Calculated properties

Crystal & Space group & Method & Result & measured \\
\hline
cubic cesium silver antimony bromide & - & r2SCAN+rVV10 & calculated band-gap energy 1.04 eV & band gap = 1.64 eV (double perovskite, indirect) \\
Sn$_6$MoLi$_2$ & I4/m & DFT-r2SCAN & ΔE$_f$ -0.03 eV per atom & - \\